Task: estimate the ωB97X-D3(BJ) result for gaseous Cu(acac)(NCMe)⁻ (doublet, anion of: (acetonitrile)(acetylacetonato)copper) (remark: the ion is at best metastable).
Answer: stockholder (Hirshfeld) charge on Cu 0.31 e, Hirshfeld charge on the 2,4-pentanedionato ligand -0.64 e, Hirshfeld charge on the acetonitrile ligand -0.67 e, Hirshfeld spin density on Cu 0.07, Hirshfeld spin population on the acetylacetonato ligand 0.01 and Hirshfeld spin population on the acetonitrile ligand 0.92

Task: estimate the ωB97X-D3(BJ) result for gaseous CuCp(SMe2) (name: (cyclopentadienyl)(dimethyl sulfide)copper).
Answer: stockholder (Hirshfeld) charge on Cu 0.29 e, Hirshfeld partial charge on the cyclopentadienyl (Cp) ligand -0.46 e and Hirshfeld charge on the dimethyl sulfide ligand 0.17 e

Task: estimate the ωB97X-D3(BJ) result for gaseous Cu(vtms) (name: (vinyltrimethylsilane)copper).
Answer: stockholder (Hirshfeld) charge on Cu -0.05 e, Hirshfeld charge on the vinyltrimethylsilane ligand 0.05 e, Hirshfeld spin density on Cu 0.85 and Hirshfeld spin population on the vinyltrimethylsilane ligand 0.14

Task: estimate the ωB97X-D3(BJ) result for gaseous Cu(OH)(Me-amd) (name: (N,N'-dimethylacetamidinato)(hydroxo)copper).
Answer: stockholder (Hirshfeld) charge on Cu 0.59 e, Hirshfeld (stockholder) charge of coordinated OH -0.37 e, Hirshfeld charge on the N,N'-dimethylacetamidinato ligand -0.23 e, Hirshfeld spin density on Cu 0.64, Hirshfeld fragment spin population ρ_spin of the hydroxo ligand 0.16 and Hirshfeld spin population on the N,N'-dimethylacetamidinato ligand 0.19

Task: estimate the ωB97X-D3(BJ) result for gaseous CuCl (name: copper monochloride).
Answer: stockholder (Hirshfeld) charge on Cu 0.42 e and stockholder (Hirshfeld) charge on Cl -0.42 e

Task: estimate the ωB97X-D3(BJ) result for gaseous Cu(O2CH) (name: (formato)copper).
Answer: stockholder (Hirshfeld) charge on Cu 0.49 e and Hirshfeld charge on the formato ligand -0.50 e

Task: estimate the ωB97X-D3(BJ) result for gaseous Cu(acac)(PF3) (name: (acetylacetonato)(trifluorophosphine)copper).
Answer: stockholder (Hirshfeld) charge on Cu 0.37 e, Hirshfeld charge on the 2,4-pentanedionato ligand -0.41 e and Hirshfeld partial charge on PF₃ 0.04 e

Task: estimate the ωB97X-D3(BJ) result for gaseous CuFCl⁺ (triplet, cation of: chlorofluorocopper) (remark: a ground state's spin is unsure).
Answer: stockholder (Hirshfeld) charge on Cu 0.94 e, stockholder (Hirshfeld) charge on F -0.26 e, stockholder (Hirshfeld) charge on Cl 0.32 e, Hirshfeld spin density on Cu 0.80, Hirshfeld spin density on F 0.25 and Hirshfeld spin density on Cl 0.95